{"formula": "A15 Nb₃Ir", "case": "Pd_Ir defect, substituted fraction x = 1/8", "xc": "DFT (r2SCAN)", "electronic density of states near the Fermi level (within about 0.4 eV) [states/eV per atom]": 0.708}